formula & space group & case & method & result \\
\hline
CdZnIn4O8 & R3m & -0.8% biaxial strain in the (0001) plane & MACE-MPA-0 (machine-learned potential) & lowest optical phonon at the zone centre (negative if imaginary) 78.66 cm⁻¹ \\
PbTe & P63/mmc & +1.6% uniaxial strain along [11-20], other dimensions held & GFN1-xTB (tight binding) & lowest optical phonon at the zone centre (negative if imaginary) 47.66 cm⁻¹ \\
WTe3Se8 & R-3m, No. 166 & at 3 gigapascals & r2SCAN+rVV10 & lowest optical phonon at the zone centre (negative if imaginary) 50.72 cm⁻¹ \\
Y2ZrAg3 & P-3m1, No. 164 & - & DFT (PBEsol) & lowest optical phonon at the zone centre (negative if imaginary) 48.70 cm⁻¹ \\
ZrHf2SSe5 & P3m1, No. 156 & - & r2SCAN+D3(BJ) & lowest optical phonon at the zone centre (negative if imaginary) 18.08 cm⁻¹ \\
gamma′-trinickel aluminide & Pm-3m, No. 221 & +1.2% (110) biaxial strain & r2SCAN meta-GGA & lowest optical phonon at the zone centre (negative if imaginary) 210.2 cm⁻¹ \\
NaCl-type indium(III) phosphide & - & under uniaxial strain of -1.5% in the [111] direction & GFN1-xTB (tight binding) & lowest optical phonon at the zone centre (negative if imaginary) 237.0 cm⁻¹ \\
Mg2Cd3SSe4 & R3m, No. 160 & +1.5% (0001) biaxial strain & r2SCAN meta-GGA & lowest optical phonon at the zone centre (negative if imaginary) 27.09 cm⁻¹; mean electronic relative permittivity 5.355; long-wavelength refractive index (mean over directions) 2.314 \\
Ag2CuSn & Imm2, No. 44 & - & DFT (PBEsol) & lowest optical phonon at the zone centre (negative if imaginary) 88.65 cm⁻¹; resistivity from phonons at 300 K (in the basal plane) 8.208 μΩ cm; resistivity from phonons at 300 K (along c) 13.87 μΩ cm; electron-phonon coupling constant λ 0.332; electrons' mean free path at 300 K 13.31 nm \\
AlBP2 & P3m1, No. 156 & at 6 gigapascals & r2SCAN meta-GGA & lowest optical phonon at the zone centre (negative if imaginary) 128.5 cm⁻¹ \\
AgIn2AsTe2 & I-4m2, No. 119 & - & PET-MAD-S 1.6 (machine-learned potential) & lowest optical phonon at the zone centre (negative if imaginary) 30.87 cm⁻¹ \\
CsVOBrCl3 & P1, No. 1 & -2% (100) biaxial strain & DFT (PBEsol) & lowest optical phonon at the zone centre (negative if imaginary) 43.39 cm⁻¹ \\